DFT results

Formula; Method; Remark; Bond strength (BDE, 0 K) [eV]
reaction MoF3(NH2)(g) → MoF3(g) + NH2(g); B2GP-PLYP-D3(BJ)//ωB97X-D3(BJ); not checked against measurements; 2.92